First-principles data

Compound	Space group	Theory	Shear modulus (Hill average) [GPa]	Young's modulus (Hill average) [GPa]	Elastic constant C11 [GPa]	Elastic constant C12 [GPa]	Elastic constant C13 [GPa]	Elastic constant C33 [GPa]
Li2TaSbO6	R3	MACE-MPA-0 (machine-learned potential)	92.90	222.7	227.5	39.41	83.10	253.6